{"formula": "Ce6Pd12In5", "sg": "P63/mcm", "xc": "DFT-r2SCAN", "occupation n_5d per Ce atom": 2.1, "Ce 5d-band center vs. EF (occupied states) [eV]": -2.53, "occupation n_4f per Ce atom": 1.2, "Ce 4f-band center vs. EF (occupied states) [eV]": -0.40, "occupation n_4d per Pd atom": 9.3, "Pd 4d-band center vs. EF (occupied states) [eV]": -3.17}
{"formula": "tetragonal F13GaSb4", "sg": "I-4", "xc": "DFT-r2SCAN", "mean Bader effective charge QB of Ga [e]": 0.95, "mean Bader effective charge QB of Sb [e]": 2.25, "mean Bader effective charge QB of F [e]": -0.76}